r2SCAN+SOC run on P2Ru2Sc (space group I4/mmm) finished: formation energy = -1.0 eV/atom
vdW-DF3-opt2 run on K3Ag3Sb2 (space group R-3m) finished: formation energy = -0.4 eV/atom
HSE06+D3(BJ) run on NbTe6Ti2 (space group C2/m) finished: formation energy = -0.7 eV/atom
DFT-HSE06 run on FeNb8 (space group Fmmm) (remark: doubtful: it includes the strain energy of another functional's geometry) finished: formation energy = 0.2 eV/atom
DFT-r2SCAN run on AgInTiZn (space group P4mm) finished: formation energy = -0.1 eV/atom
DFT (LDA) run on Sc2CuAl (space group P4/mmm) finished: formation energy = -0.4 eV/atom
DFT-HSE06 run on tetragonal SrTiO3 (space group I4/mcm) finished: formation energy = -3.3 eV/atom; vs lab value: SrTiO3 (Pm-3m): formation enthalpy -1672.4 kJ/mol, or -3.4666 eV/atom (298 K)
DFT (LDA) run on Se5Te3VW3 (space group Pm) (remark: doubtful: it includes the strain energy of another functional's geometry) finished: formation energy = -0.4 eV/atom
r2SCAN+rVV10 run on GaNi2Y2 (space group Immm) finished: formation energy = -0.6 eV/atom
WC run on Cd2MgO4Zn (space group P1) (remark: doubtful: it includes the strain energy of another functional's geometry) finished: formation energy = -1.5 eV/atom
r2SCAN+rVV10 run on CdGeInSe4Tl (space group I222) finished: formation energy = -0.5 eV/atom
HSE06+D3(BJ) run on ordered Hf0.75Ti0.25Se2 (space group P-3m1) (remark: doubtful: it includes the strain energy of another functional's geometry) finished: formation energy = -1.5 eV/atom
r2SCAN+D3(BJ) run on Mo3Re2S10 (space group Cm) finished: formation energy = -0.8 eV/atom
PBEsol+D3 run on AlInSTe2 (space group Cm) (remark: doubtful: it includes the strain energy of another functional's geometry) finished: formation energy = -0.4 eV/atom
DFT-PBEsol run on Nb2S3 (space group C2/m) finished: formation energy = -1.2 eV/atom
PBEsol+D3(BJ) run on BiCa2LaO6 (space group R-3) (remark: doubtful: it includes the strain energy of another functional's geometry) finished: formation energy = -2.5 eV/atom